orthorhombic Nd2NiO4 in Cmce was studied in r²SCAN+U (remark: without LO-TO splitting), where its ω_max(Γ) equals 711 cm^-1.

BaAg2ZrS4 in I222 (at 300 K) was studied in r²SCAN+rVV10, where its phonon thermal conductivity in the a direction inside one 100 nm grain equals 0.62 W m-1 K-1, its lattice thermal conductivity along the b axis within a single 100 nm grain equals 0.55 W m-1 K-1 and its κL ∥ c (within one 100 nm grain) equals 0.57 W m-1 K-1.